DFT-r2SCAN run on Pt4Co5 (space group I4/mmm) finished: intraband plasma frequency = 5.55 eV, root mean square (RMS) electron velocity on the Fermi surface = 4.48 ×10⁵ m/s, ρ0λ product = 10.2 ×10⁻¹⁶ Ω m², minimum plasma energy ħω_p = 5.41 eV, max. plasma freq. = 5.82 eV, ρλ product along the best axis = 8.09 ×10⁻¹⁶ Ω m²
DFT-r2SCAN run on Al6Fe6La (space group Immm) finished: intraband plasma frequency = 3.05 eV, root mean square (RMS) electron velocity on the Fermi surface = 3.36 ×10⁵ m/s, ρ0λ product = 20.7 ×10⁻¹⁶ Ω m², minimum plasma energy ħω_p = 2.48 eV, max. plasma freq. = 3.93 eV, ρλ product along the best axis = 14.0 ×10⁻¹⁶ Ω m²
DFT-r2SCAN run on Zn6P5 (space group R-3c) finished: intraband plasma frequency = 2.62 eV, root mean square (RMS) electron velocity on the Fermi surface = 3.25 ×10⁵ m/s, ρ0λ product = 26.5 ×10⁻¹⁶ Ω m², minimum plasma energy ħω_p = 2.10 eV, max. plasma freq. = 3.43 eV, ρλ product along the best axis = 19.1 ×10⁻¹⁶ Ω m²
DFT-r2SCAN run on Al3Ga4Ba (space group P4/mmm) finished: intraband plasma frequency = 5.71 eV, root mean square (RMS) electron velocity on the Fermi surface = 10.7 ×10⁵ m/s, ρ0λ product = 17.5 ×10⁻¹⁶ Ω m², minimum plasma energy ħω_p = 2.52 eV, max. plasma freq. = 6.76 eV, ρλ product along the best axis = 12.9 ×10⁻¹⁶ Ω m²
DFT-r2SCAN run on ZrCuAuIn (space group F-43m) finished: intraband plasma frequency = 5.15 eV, root mean square (RMS) electron velocity on the Fermi surface = 7.57 ×10⁵ m/s, ρ0λ product = 14.1 ×10⁻¹⁶ Ω m²
DFT-r2SCAN run on Pt4Ta3 (space group I4/mmm) finished: intraband plasma frequency = 4.21 eV, root mean square (RMS) electron velocity on the Fermi surface = 5.31 ×10⁵ m/s, ρ0λ product = 15.3 ×10⁻¹⁶ Ω m², minimum plasma energy ħω_p = 2.83 eV, max. plasma freq. = 4.75 eV, ρλ product along the best axis = 12.3 ×10⁻¹⁶ Ω m²
DFT-r2SCAN run on Ga3Zn2Ba2 (space group C2/m) finished: intraband plasma frequency = 3.30 eV, root mean square (RMS) electron velocity on the Fermi surface = 4.34 ×10⁵ m/s, ρ0λ product = 22.8 ×10⁻¹⁶ Ω m², minimum plasma energy ħω_p = 1.67 eV, max. plasma freq. = 4.40 eV, ρλ product along the best axis = 15.7 ×10⁻¹⁶ Ω m²
DFT-r2SCAN run on Nb2PdAl (space group P4/mmm) finished: intraband plasma frequency = 6.07 eV, root mean square (RMS) electron velocity on the Fermi surface = 6.10 ×10⁵ m/s, ρ0λ product = 8.74 ×10⁻¹⁶ Ω m², minimum plasma energy ħω_p = 4.34 eV, max. plasma freq. = 6.77 eV, ρλ product along the best axis = 7.17 ×10⁻¹⁶ Ω m²
DFT-r2SCAN run on CoHf3Y3Te2 (space group P-62m) finished: intraband plasma frequency = 2.21 eV, root mean square (RMS) electron velocity on the Fermi surface = 2.39 ×10⁵ m/s, ρ0λ product = 25.6 ×10⁻¹⁶ Ω m², minimum plasma energy ħω_p = 1.45 eV, max. plasma freq. = 3.22 eV, ρλ product along the best axis = 12.2 ×10⁻¹⁶ Ω m²
DFT-r2SCAN run on Ru3Hf2Si4 (space group C2/c) finished: intraband plasma frequency = 1.25 eV, root mean square (RMS) electron velocity on the Fermi surface = 1.61 ×10⁵ m/s, ρ0λ product = 54.2 ×10⁻¹⁶ Ω m², minimum plasma energy ħω_p = 1.10 eV, max. plasma freq. = 1.49 eV, ρλ product along the best axis = 38.8 ×10⁻¹⁶ Ω m²
DFT-r2SCAN run on Y2RhPt3Ga4 (space group P-4m2) finished: intraband plasma frequency = 4.48 eV, root mean square (RMS) electron velocity on the Fermi surface = 4.68 ×10⁵ m/s, ρ0λ product = 13.2 ×10⁻¹⁶ Ω m², minimum plasma energy ħω_p = 3.79 eV, max. plasma freq. = 4.79 eV, ρλ product along the best axis = 11.8 ×10⁻¹⁶ Ω m²
r2SCAN+rVV10 run on Bi2Th (space group P4/nmm) finished: intraband plasma frequency = 4.55 eV, root mean square (RMS) electron velocity on the Fermi surface = 8.74 ×10⁵ m/s, ρ0λ product = 22.7 ×10⁻¹⁶ Ω m², minimum plasma energy ħω_p = 2.98 eV, max. plasma freq. = 5.17 eV, ρλ product along the best axis = 18.3 ×10⁻¹⁶ Ω m²
DFT-r2SCAN run on NiZr4Si (space group P4/mcc) finished: intraband plasma frequency = 2.16 eV, root mean square (RMS) electron velocity on the Fermi surface = 2.28 ×10⁵ m/s, ρ0λ product = 26.9 ×10⁻¹⁶ Ω m², minimum plasma energy ħω_p = 1.81 eV, max. plasma freq. = 2.72 eV, ρλ product along the best axis = 19.4 ×10⁻¹⁶ Ω m²
DFT-r2SCAN run on AlCrY2C (space group P4/mmm) finished: intraband plasma frequency = 2.36 eV, root mean square (RMS) electron velocity on the Fermi surface = 3.62 ×10⁵ m/s, ρ0λ product = 34.3 ×10⁻¹⁶ Ω m², minimum plasma energy ħω_p = 1.95 eV, max. plasma freq. = 3.03 eV, ρλ product along the best axis = 22.2 ×10⁻¹⁶ Ω m²
DFT-r2SCAN run on RhTiHf (space group P4/mmm) finished: intraband plasma frequency = 3.68 eV, root mean square (RMS) electron velocity on the Fermi surface = 3.77 ×10⁵ m/s, ρ0λ product = 14.9 ×10⁻¹⁶ Ω m², minimum plasma energy ħω_p = 3.25 eV, max. plasma freq. = 3.88 eV, ρλ product along the best axis = 13.3 ×10⁻¹⁶ Ω m²
DFT-r2SCAN run on Ti4Ta2C3S3 (space group C2/c) finished: intraband plasma frequency = 4.14 eV, root mean square (RMS) electron velocity on the Fermi surface = 4.80 ×10⁵ m/s, ρ0λ product = 14.5 ×10⁻¹⁶ Ω m², minimum plasma energy ħω_p = 3.05 eV, max. plasma freq. = 4.60 eV, ρλ product along the best axis = 11.9 ×10⁻¹⁶ Ω m²
r2SCAN+rVV10 run on Th2YCs3S6 (space group C2/m) finished: intraband plasma frequency = 2.49 eV, root mean square (RMS) electron velocity on the Fermi surface = 3.70 ×10⁵ m/s, ρ0λ product = 30.5 ×10⁻¹⁶ Ω m², minimum plasma energy ħω_p = 1.60 eV, max. plasma freq. = 2.84 eV, ρλ product along the best axis = 23.8 ×10⁻¹⁶ Ω m²
DFT-r2SCAN run on Ir5CoNb2 (space group Amm2) finished: intraband plasma frequency = 3.60 eV, root mean square (RMS) electron velocity on the Fermi surface = 4.22 ×10⁵ m/s, ρ0λ product = 17.8 ×10⁻¹⁶ Ω m², minimum plasma energy ħω_p = 3.11 eV, max. plasma freq. = 3.92 eV, ρλ product along the best axis = 14.7 ×10⁻¹⁶ Ω m²
DFT-r2SCAN run on GaMg2As (space group Cm) finished: intraband plasma frequency = 2.16 eV, root mean square (RMS) electron velocity on the Fermi surface = 6.29 ×10⁵ m/s, ρ0λ product = 70.0 ×10⁻¹⁶ Ω m², minimum plasma energy ħω_p = 1.27 eV, max. plasma freq. = 2.80 eV, ρλ product along the best axis = 44.3 ×10⁻¹⁶ Ω m²
r2SCAN+U run on NaMn3C4O12 (space group R32) finished: intraband plasma frequency = 0.96 eV, root mean square (RMS) electron velocity on the Fermi surface = 1.19 ×10⁵ m/s, ρ0λ product = 68.7 ×10⁻¹⁶ Ω m², minimum plasma energy ħω_p = 0.84 eV, max. plasma freq. = 1.02 eV, ρλ product along the best axis = 62.0 ×10⁻¹⁶ Ω m²
DFT-r2SCAN run on AgPd6Sc (space group P4/mmm) finished: intraband plasma frequency = 4.62 eV, root mean square (RMS) electron velocity on the Fermi surface = 3.99 ×10⁵ m/s, ρ0λ product = 11.4 ×10⁻¹⁶ Ω m², minimum plasma energy ħω_p = 4.16 eV, max. plasma freq. = 4.83 eV, ρλ product along the best axis = 10.9 ×10⁻¹⁶ Ω m²
r2SCAN+rVV10 run on Ag2Cs2Cl5 (space group P4/mmm) finished: intraband plasma frequency = 2.31 eV, root mean square (RMS) electron velocity on the Fermi surface = 6.15 ×10⁵ m/s, ρ0λ product = 57.7 ×10⁻¹⁶ Ω m², minimum plasma energy ħω_p = 0.13 eV, max. plasma freq. = 2.83 eV, ρλ product along the best axis = 38.5 ×10⁻¹⁶ Ω m²
DFT-r2SCAN run on Ti4GeN3 (space group P63/mmc) finished: intraband plasma frequency = 4.33 eV, root mean square (RMS) electron velocity on the Fermi surface = 4.26 ×10⁵ m/s, ρ0λ product = 12.0 ×10⁻¹⁶ Ω m², minimum plasma energy ħω_p = 4.17 eV, max. plasma freq. = 4.41 eV, ρλ product along the best axis = 11.2 ×10⁻¹⁶ Ω m²
r2SCAN+rVV10 run on K3Cr3TaSe8 (space group R-3m) finished: intraband plasma frequency = 1.75 eV, root mean square (RMS) electron velocity on the Fermi surface = 4.24 ×10⁵ m/s, ρ0λ product = 68.9 ×10⁻¹⁶ Ω m², minimum plasma energy ħω_p = 0.13 eV, max. plasma freq. = 2.14 eV, ρλ product along the best axis = 46.0 ×10⁻¹⁶ Ω m²
DFT-r2SCAN run on AuRh5Ti6 (space group Immm) finished: intraband plasma frequency = 3.91 eV, root mean square (RMS) electron velocity on the Fermi surface = 3.08 ×10⁵ m/s, ρ0λ product = 11.9 ×10⁻¹⁶ Ω m², minimum plasma energy ħω_p = 3.68 eV, max. plasma freq. = 4.21 eV, ρλ product along the best axis = 10.8 ×10⁻¹⁶ Ω m²
DFT-r2SCAN run on La3In4 (space group Immm) finished: intraband plasma frequency = 2.21 eV, root mean square (RMS) electron velocity on the Fermi surface = 3.08 ×10⁵ m/s, ρ0λ product = 32.8 ×10⁻¹⁶ Ω m², minimum plasma energy ħω_p = 1.25 eV, max. plasma freq. = 2.75 eV, ρλ product along the best axis = 20.7 ×10⁻¹⁶ Ω m²
DFT-r2SCAN run on Co6La12Sb (space group Im-3) finished: intraband plasma frequency = 1.92 eV, root mean square (RMS) electron velocity on the Fermi surface = 2.54 ×10⁵ m/s, ρ0λ product = 36.3 ×10⁻¹⁶ Ω m², spin polarization of the current = 8 %
r2SCAN+rVV10 run on Tl3Se2O8 (space group R-3m) finished: intraband plasma frequency = 1.53 eV, root mean square (RMS) electron velocity on the Fermi surface = 2.79 ×10⁵ m/s, ρ0λ product = 59.4 ×10⁻¹⁶ Ω m², minimum plasma energy ħω_p = 0.25 eV, max. plasma freq. = 1.86 eV, ρλ product along the best axis = 40.0 ×10⁻¹⁶ Ω m²
DFT-r2SCAN run on Fe4MnW (space group F-43m) finished: intraband plasma frequency = 3.82 eV, root mean square (RMS) electron velocity on the Fermi surface = 3.42 ×10⁵ m/s, ρ0λ product = 11.9 ×10⁻¹⁶ Ω m², spin polarization of the current = 3 %
DFT-r2SCAN run on Pd8Sc2Te (space group P4/mmm) finished: intraband plasma frequency = 3.15 eV, root mean square (RMS) electron velocity on the Fermi surface = 4.98 ×10⁵ m/s, ρ0λ product = 27.7 ×10⁻¹⁶ Ω m², minimum plasma energy ħω_p = 2.94 eV, max. plasma freq. = 3.53 eV, ρλ product along the best axis = 26.7 ×10⁻¹⁶ Ω m²
DFT-r2SCAN run on G-phase Ni16Nb6Si7 finished: intraband plasma frequency = 1.81 eV, root mean square (RMS) electron velocity on the Fermi surface = 1.58 ×10⁵ m/s, ρ0λ product = 26.4 ×10⁻¹⁶ Ω m²
DFT-r2SCAN run on Ag3Pd2Ba3 (space group Cmcm) finished: intraband plasma frequency = 2.50 eV, root mean square (RMS) electron velocity on the Fermi surface = 4.67 ×10⁵ m/s, ρ0λ product = 40.0 ×10⁻¹⁶ Ω m², minimum plasma energy ħω_p = 2.21 eV, max. plasma freq. = 2.76 eV, ρλ product along the best axis = 34.8 ×10⁻¹⁶ Ω m²